Calculated properties

With r²SCAN+rVV10, we obtain for HCHO on θ = 0.25 ML O (hcp hollows, 2×2) on Ru(0001) (0.99 intact molecules per nm²) a total Bader charge summed over the adsorbate atoms, net of nuclear charge of -0.57 e and a work function change upon adsorption of -0.10 eV.